First-principles data

## bare Ru(0001) vs. methylated a-SiO2 as a SiOCH model (2.8 nm⁻² Si-CH3, 1.4 nm⁻² OH), initial uptake of bis(ethylcyclopentadienyl)ruthenium after the inhibitor 1,2-ethanedithiol (100 Pa; a full layer wherever it stays), p_precursor = 10 Pa
transition-state theory on optB88-vdW//r²SCAN+rVV10 (no better than guessing on published processes) results
remark: r2SCAN+rVV10 missed its lab check on sticking probabilities; first steps on ideal surfaces, not a film's selectivity; one patch of a glass that a learned potential made; the slab may have a lower form; this approach missed its lab check on selectivity; uptake on Ru(0001) is rough; uptake on SiOCH may be too high
log10 of the uptake rate on Ru(0001) over that on SiOCH (250 °C): 8.2
log10 of the uptake rate on Ru(0001) over that on SiOCH (350 °C): 6.0